## K5Cu2Cl8 (No. 71)
r2SCAN+rVV10 results
remark: the magnetic order is undecided
max. atomic moment: 0.55 μB
magnetization: 0.03 T
energy of the lowest non-ferromagnetic order relative to the ferromagnetic state: 0.0 meV per magnetic atom

## In3O4F (No. 12)
HSE results
calculated E_g (direct): 2.93 eV